Computed values

CuNi2B in C2/m
functional: r²SCAN
elastic constant C11: 361 GPa
elastic constant C12: 166 GPa
elastic constant C13: 143 GPa
elastic constant C22: 238 GPa
elastic constant C23: 197 GPa
elastic constant C33: 282 GPa

PaCe2Ca3N6 in C2/m
functional: r²SCAN
volume: 15.8 A^3/atom

AgCuIn2S4 in I-4
functional: r2SCAN with spin–orbit coupling
r2SCAN gap with SOC: 0.43 eV

YAg2Sn3Se6 in C2/m
functional: r2SCAN+rVV10
unscreened plasma energy of the conduction electrons: 2.41 eV
smallest principal Drude plasma energy ħω_p: 2.31 eV
lowest volume plasmon energy Ep: 15.37 eV
absorptance averaged over the solar spectrum in the opaque limit: 62 %
visible transmittance T_vis at a film thickness of 10 nm: 33 %
spectral extent of optical hyperbolicity: 0.00 eV

VMn2Se4 in C2/m
functional: r²SCAN
n(Mn 3d) per atom summed over filled states: 5.3
occupied Mn 3d band center relative to the Fermi level: -3.62 eV
n(V 3d) per atom summed over filled states: 3.7
occupied V 3d band center relative to the Fermi level: -1.83 eV
n(Se 4p) per atom summed over filled states: 4.8
occupied Se 4p band center relative to the Fermi level: -3.42 eV

PaYNaS4 in Imma
functional: r2SCAN+rVV10
volume: 27.2 A^3/atom

CuNaSbTe3 in P21/m
functional: r2SCAN+rVV10
volume: 28.8 A^3/atom

CuAlF5 in Immm
functional: r²SCAN
effective hole mass parallel to a: 3.3 m_0
hole eff. mass (b direction): 30 m_0